DFT results

Formula & Space group & Theory & Gap slope with pressure [meV/GPa] & Theoretical gap slope with log volume [eV] & Theoretical least direct gap slope with log volume [eV] & Hydrostatic bulk modulus [GPa] \\
\hline
SO2Cl2 & Fdd2 & r2SCAN+rVV10 & -0.5 & 0.01 & 0.00 & 10.4 \\